First-principles data

G0W0 with spin-orbit coupling gives MgTeO4 in P21/c a calculated energy gap of 4.1 eV.
DFT-r2SCAN predicts that the yttrium platinum silicide YPt5Si in P4/mmm has a calculated energy gap of 0.0 eV.
DFT-HSE06 predicts that Sc6SeS5 in C2/m has a calculated energy gap of 0.0 eV.
When Sr2Ta2O7 (Cmcm) is measured, the band gap is 4.55 eV (powder). DFT-HSE06 predicts that Sr2Ta2O7 in Fd-3m has a calculated energy gap of 3.1 eV.
DFT-HSE06 predicts that KMgAsO4 in R-3 has a calculated energy gap of 5.8 eV.
DFT-HSE06 predicts that the zinc nickel manganese oxide Zn3Ni36MnO40 in P-1 has a calculated energy gap of 3.6 eV.
When Tl2GeS3 (P-1) is measured, the band gap is 2.3 eV. DD-r2SCANH with spin-orbit coupling gives Tl2GeS3 in P-1 a calculated energy gap of 2.7 eV.
DFT-r2SCAN predicts that La35ScMo6O72 in P1 has a calculated energy gap of 2.8 eV.
DFT-r2SCAN predicts that LaRuSi2 in P21/m has a calculated energy gap of 0.0 eV.
As measured, Ga2Te3 (F-43m) has a band gap of 1.3 eV. DFT-HSE06 predicts that the gallium telluride Ga2Te3 in R-3c has a calculated energy gap of 0.0 eV.
DFT-r2SCAN predicts that the Y-Bi compound Y2Bi in I4/mmm has a calculated energy gap of 0.0 eV.
DFT-r2SCAN predicts that the Sc-Ir-Al compound Sc2Ir3Al in P-3m1 has a calculated energy gap of 0.0 eV.
Measurements on SiO2 (P3221) find a band gap of 9.0 eV (quartz, approximate). DFT-HSE06 gives alpha-quartz SiO2 a calculated energy gap of 7.8 eV.
DFT-HSE06 predicts that the thallium scandium tantalum oxide TlSc15Ta16O64 in C2 has a calculated energy gap of 4.9 eV.
HSEsol predicts that Ge26SiTe27 in Fm-3m (spin-unpolarized) has a calculated energy gap of 0.3 eV.
DFT-HSE06 predicts that the calcium cadmium tin arsenide CaCdSn2As4 in I-4 has a calculated energy gap of 0.8 eV.